Q: What does r2SCAN on HSE06 geometries give for a pair made of substitutional Zr on the Al site and substitutional Y on the Al site in 2H-aluminum nitride (charge 0, spin 1/2, about Cs symmetry, nucleus: Al with 4 N at 1.86 to 1.90 Å, 3.21 Å from the atom with the most spin, mean of 2 alike) (remark: the sign means little, as η is near 1)?
A: The quadrupole coupling eQVzz/h of ²⁷Al is 2.09 MHz.